DFT (PBEsol) run on orthorhombic Pca2₁ HfO2, biaxially strained (+1%) (111) film, monodomain state, direction 1 the long axis and direction 3 the polar axis, with P measured from fluorite (remark: not checked against measurements) finished: stiffness coefficient C44 = 89 GPa, stiffness coefficient C55 = 85 GPa, stiffness coefficient C66 = 127 GPa
LAK on r²SCAN geometries run on a-InZnO (In:Zn = 2:1), In atom (bonded to 5 O; 3.87 Å from the defect) at an O vacancy holding one H (charge -1; as H on metal; the missing O was bonded to 3 In and 1 Zn; nearest metals In at 1.8 Å, In at 2.0 Å, Zn at 2.1 Å, In at 3.2 Å and In at 3.4 Å) (remark: such values missed their lab check, which had only other elements; a learned potential made the glass; it may ionize in a larger cell; metals trap two of the electrons, and in HSE06 such forms are almost never as stable as charge +1; includes a lasting rearrangement of the glass) finished: ¹¹⁵In NQCC (C_Q) = 231 MHz
r²SCAN+rVV10 run on cristobalite-like GeSe2 in I-42d, Sb_{Ge} center finished: Bader charge on Sb for defect charge state q = +1 = 1.14 e, Bader charge on Sb for defect charge state q = 0 = 1.01 e, Bader charge on Sb for defect charge state q = -1 = 0.95 e
TASK run on missing O atom near the interface of amorphous La2O3 with amorphous HfO2, distance to interface 2 = 3.5 Å, in a-La2O3, La coordination number 4 (remark: one site in one model; a nearby site is lower; a lower state of another sort isn't counted; not converged with the cell's size; a lower structure may be missing; the same calculation in HSE06 missed its lab check) finished: trap energy ET − EV for the +2/+1 transition, with respect to the a-La2O3 valence band = 3.22 eV
PBEsol ΔSCF on r²SCAN+rVV10 geometries run on bare RuAl(110), C atom (bonded to H, 2 C and Ru; one of 4 alike) of intact adsorbed (benzene)(1,3-cyclohexadiene)ruthenium, coverage 1.00 per nm² (remark: its lab check passed, but had no case like this; partly dissociated, with a bond stretched by over 18%; at best metastable, as a reacted form is lower) finished: C 1s core-level binding energy (CLBE, Fermi-level reference, aligned to one measured peak) = 284.46 eV
hybrid DFT (HSE06) run on GaInZnO4 in R3m, Pb_{Zn} center finished: shortest Pb–O bond length, q = +2 = 2.05 angstrom, off-center displacement of Pb (charge state +2) = 0.04 angstrom, shortest Pb–O bond length, q = +1 = 2.15 angstrom, off-center displacement of Pb (charge state +1) = 0.04 angstrom, shortest Pb–O bond length, q = 0 = 2.26 angstrom, off-center displacement of Pb (charge state 0) = 0.12 angstrom
rev-vdW-DF2 run on the reaction SiO* → O* + Si* on Al-terminated θ-CuAl2(001) (remark: this method missed its lab check) finished: forward barrier Ea,fwd, referenced to the adsorbed reactant = 0.48 eV, saddle-point energy with respect to the gaseous reactant = -2.16 eV
PBEsol on r²SCAN geometries run on TiC in Fm-3m, gold diffusing by the vacancy mechanism, substitutional on the C site, paired with V_C (remark: not checked against measurements; activation energies built on it missed their lab check) finished: activation energy for migration in three dimensions = 3.03 eV, highest saddle-point energy for solute jumps, relative to the most stable solute–vacancy pair = 1.63 eV
r²SCAN+rVV10//rev-vdW-DF2 run on *CCHCHCCHCHC → *CCHCHCCHCC + *H over Rh(211) (remark: the same calculation in rev-vdW-DF2 missed its lab check; the slab's lower magnetic state isn't used) finished: forward barrier Ea,fwd, referenced to the adsorbed reactant = 1.23 eV
DFT (r2SCAN) run on ScAl3 in Pm-3m, self-supporting film (orientation (100), thickness 1.02 nm), conduction along [010] at 300 K, decomposed by atomic-sphere projection, ordered array of 6 fluorine adatoms per nm² on the upper face of 5 atomic layers ending in aluminum on both sides finished: relative contribution of adsorbed fluorine to the ballistic conductance = 3.6 %, layer-resolved ballistic conductance fraction (layer 1 from the top, Al plane) = 15.2 %, relative contribution of atomic layer 2 from the top (aluminum and scandium) to the ballistic conductance = 32.5 %, layer-resolved ballistic conductance fraction (layer 3 from the top, Al plane) = 9.1 %, relative contribution of atomic layer 4 from the top (aluminum and scandium) to the ballistic conductance = 27.9 %, layer-resolved ballistic conductance fraction (layer 5 from the top, Al plane) = 11.7 %
r²SCAN+rVV10 run on bare Mo(110) surface, reaction [C5H7O2]* + Mo(cht)(CO)3 → [C5H7O2]Mo(cht)(CO)2* + CO (Mo(cht)(CO)3 = tricarbonyl(cycloheptatriene)molybdenum) at a full inhibitor layer of acetylacetone (enol) (bound by Hacac → C5H7O2* + ½ H2; 3.3 per nm²), slab cell with a surface area of 1.54 nm² (remark: not checked against measurements) finished: reaction energy from the separated reactants to the adsorbed products = 1.55 eV, reaction energy between isolated reactants and isolated products = 1.56 eV
optB88-vdW//PBE0-D3(BJ) run on gas-phase reaction Sc(Me-amd)3 → Sc(CH3NC(CH3)NCH2)(Me-amd) + HMe-amd, HMe-amd: N,N'-dimethylacetamidine, Me-amd: N,N'-dimethylacetamidinate (remark: the same calculation in ωB97M-V missed its lab check on main-group barriers; the saddle lies below the separated products; a bond opens before this saddle, over an unknown barrier) finished: enthalpy barrier at 298 K for one step = 173.4 kJ/mol
transition-state theory on optB88-vdW//r²SCAN+rVV10 run on a-Si3N4 with 4.3 NH2/nm² and 4.3 NH/nm², reaction NH2* + AcOH → OAc* + NH3 (AcOH = acetic acid), 1.16 nm² periodic slab, gas held at 10 Pa (remark: r2SCAN+rVV10 missed its lab check on sticking probabilities; an unconfirmed saddle; its edge-sharing tetrahedra may be unusually reactive; one patch of a glass that a learned potential made; the slab has a lower form; with estimated vibrations) finished: log10 of the site-normalised net rate (s⁻¹) at 150 °C, parallel reactions not considered = 1.4, log10 of the site-normalised net rate (s⁻¹) at 250 °C, parallel reactions not considered = 1.0, log10 of the site-normalised net rate (s⁻¹) at 350 °C, parallel reactions not considered = 0.8, log10 of the site-normalised net rate (s⁻¹) at 450 °C, parallel reactions not considered = 0.6
r²SCAN+rVV10//rev-vdW-DF2 run on elementary step CH3CH(CH3)NC(CH3)NC(CH3)CH3* → CH3CH(CH3)NC(CH3)NC(CH2)CH3* + H* at the Al/Ni-terminated (110) surface of NiAl (remark: the same calculation in rev-vdW-DF2 missed its lab check) finished: forward barrier Ea,fwd, referenced to the adsorbed reactant = 0.70 eV, saddle-point energy with respect to the gaseous reactant = -1.24 eV
rev-vdW-DF2//r²SCAN+rVV10 run on vicinal 4H-SiC(0001) surface with bilayer steps and H termination, reaction H* + H* → H2(g) (recombinative desorption) at an atom of a step's edge and a top atom bonded to it (C-H and Si-H), lateral cell area of 2.62 nm² (remark: not checked against measurements) finished: reaction energy with products at infinite separation = 2.84 eV, E_rxn, adsorbed final state, no desorption = 2.75 eV, energy required to desorb the gaseous product = 0.09 eV
CCSD(T)//ωB97X-D3(BJ) run on dissociation of gaseous AlH3(PH3) into AlH3 and PH3 (remark: not checked against measurements) finished: D_0 = 0.55 eV
r²SCAN with HSE06 band edges + a polaron self-interaction correction run on HfSiO4 in I41/amd, Al_{Si} center (remark: such peaks were too low in GaN; this method missed its lab check on levels) finished: free-to-bound emission peak (radiative electron capture, initial q = 0) = 4.84 eV
hybrid DFT (HSE06) run on wurtzite AlN in P63mc, C on Al's site, charge +2, spin 1/2, about Cs symmetry, nucleus: Al with 4 N at 1.85 to 2.04 Å, 5.15 Å from the atom with the most spin, mean of 2 alike (remark: the isotropic part lacks core polarization) finished: aluminum-27 A-tensor principal value closest to zero = -1.13 MHz, ²⁷Al principal hyperfine constant Aii (middle in magnitude) = -1.92 MHz, largest-magnitude principal value of the ²⁷Al hyperfine tensor = -1.95 MHz
DFT (r2SCAN) run on a-GaZnO (Ga:Zn = 1:1), O atom (bonded to 2 Ga and 1 Zn; 2.57 Å from the defect) at an O vacancy holding one H (charge -1; as H on metal; the missing O was bonded to 2 Ga and 2 Zn; nearest metals Ga at 1.3 Å, Zn at 1.8 Å, Zn at 2.1 Å, Zn at 3.2 Å and Zn at 3.4 Å) (remark: such values missed their lab check; a learned potential made the glass; metals trap two of the electrons, and in HSE06 such forms are almost never as stable as charge +1) finished: ¹⁷O quadrupolar coupling constant C_Q = 4.35 MHz, quadrupole asymmetry parameter η = 0.47
PBEsol + Boltzmann transport with electron-phonon scattering run on anti-CdI2-type Ti2O (remark: the same calculation in r2SCAN missed its lab check) finished: a-axis phonon-limited resistivity at 295 K = 32.7 μΩ cm, ρph along the c axis at 295 K = 13.8 μΩ cm, electron-phonon resistivity ρe-ph at 295 K (inverse of the orientationally averaged conductivity) = 22.5 μΩ cm, λ_mfp at 295 K, from ρλ/ρe-ph = 6.93 nm
DFT (r2SCAN) run on pyrite CuS2, DFT-r2SCAN optimised crystal structure finished: resistivity–mean free path product, constant-λ approximation = 12.9 ×10⁻¹⁶ Ω m²
r²SCAN+rVV10 run on a shorted capacitor of polar (Pca21) ZrO2 (001) between RuAl(110) electrodes, 8 cation planes thick, CsCl-type RuAl strained to fit the film, abrupt single-domain model, polarization counted from cubic fluorite (remark: not checked against measurements) finished: out-of-plane electric field Ez inside the film (negative if antiparallel to P) = 1.0 MV/cm
harmonic transition-state theory on r²SCAN+rVV10//rev-vdW-DF2 run on step in which adsorbed CHCHCHCCH and adsorbed O react to give adsorbed CHCCHCHC and adsorbed OH on Ru(10-11) (remark: the same calculation in rev-vdW-DF2 missed its lab check on barriers) finished: log10 of the forward rate coefficient in s⁻¹ per surface site at 200 °C, for unit coverages of the reactants = 0.7, log10 of the forward rate coefficient in s⁻¹ per surface site at 300 °C, for unit coverages of the reactants = 2.9, log10 of the forward rate coefficient in s⁻¹ per surface site at 400 °C, for unit coverages of the reactants = 4.4, log10 of the reverse rate constant in s⁻¹ at 300 °C, per site at unit coverages = 4.0
r²SCAN+rVV10//rev-vdW-DF2 run on Al3V in I4/mmm, (213) facet, outer planes as cut: Al/Al/V/Al at depths of 0.0/0.4/0.7/1.1 Å, axes: 3.8 × 3.8 × 8.3 Å (remark: not checked against measurements) finished: specific surface energy (at mid-range chemical potentials) = 1.93 J m⁻²
r²SCAN on r²SCAN+rVV10 geometries run on adsorbate-free Si(100) with buckled Si-Si dimers in a p(2×2) arrangement, C atom (bonded to 3 H and Al) of intact adsorbed AlHMe2, areal coverage of 0.85 per square nanometer (remark: at best metastable, as a reacted form is lower) finished: C Bader charge (ground state) = -0.77 e, atoms-in-molecules (AIM) charge on C with the core vacancy present and its charge counted = -1.45 e, adsorbate Bader electron gain in the core-hole state (overstates charge transfer) = 0.32
DFT (r2SCAN) run on Si-terminated fluorite CoSi2(210) with a flat, clean surface, primitive surface cell (remark: not checked against measurements) finished: electron interband reflection coefficient = 0.45
rev-vdW-DF2//r²SCAN+rVV10 run on a-SiO2 slab with 4.1 surface OH per nm², dicarbonyl(cyclopentadienyl)cobalt adsorbed, slab cell with a surface area of 1.45 nm² (remark: not checked against measurements; one patch of a glass that a learned potential made; the slab has a lower form) finished: molecular adsorption energy (negative if bound) = -0.83 eV
PBE0-D3(BJ)//ωB97X-D3(BJ) run on F⁻ + TaOF⁺ ion-pair channel of gas-phase TaOF2 under electron impact (remark: not checked against measurements) finished: thermodynamic energy threshold E_thr at 0 K = 11.53 eV
ωB97M-V/SMD//B3LYP-D4 run on the aqueous oxidation of the Ge-Ge bond of Ge(GeH3)2(OH)-GeH3 (a cluster model of germanium) by H2O2, 3 further explicit waters, etchant at 1 mol/L, one-step oxidation (remark: this method missed its lab check; B3LYP-D4 and ωB97M-V disagree, so the saddle may be misplaced; probably too high, as this functional overestimates saddles with a long O-O bond; ωB97M-V's barriers for Ge and SiGe are far above those from measured etch rates) finished: Δ‡G at 25 °C (greatest increase from the reactants or any preceding local minimum) = 160.2 kJ/mol, common logarithm of the transition-state theory (TST) rate per bond per second in 1 molar etchant at 25 °C = -15.3, log_10 of the per-bond second-order Eyring rate constant (M⁻¹ s⁻¹) at 25 °C in the dilute limit = -15.3
B3LYP-D4/C-PCM run on the second transition state in the aqueous cleavage of the B-O bond of B(OH)2-OSi(OH)3 (a cluster model of borosilicate glass) by water (helped by HF), 3 further explicit waters, etchant at 1 mol/L, associative path; at this point: B-O breaks and 3 H transfers finished: B–O(leaving group) distance = 1.612 angstrom, modulus of the imaginary frequency ωi = 448 cm⁻¹
rev-vdW-DF2 run on BBB on Al-terminated γ-TiAl(110) finished: smallest bond length between B of the adsorbate and Al of the surface = 2.14 angstrom, smallest bond length between B of the adsorbate and Ti of the surface = 2.18 angstrom, intra-adsorbate B–B bond length = 1.58 angstrom
r²SCAN-D4/SMD//B3LYP-D4 run on Si-Si bond cleavage in Si(SiH3)F2-SiH3 (a cluster model of silicon) by HF in aqueous solution, 6 additional explicit waters, etchant concentration 1 mol/L, associative mechanism, alternative to the lowest-energy path located (remark: this method missed its lab check) finished: Δ‡G at 25 °C (greatest increase from the reactants or any preceding local minimum) = 74.3 kJ/mol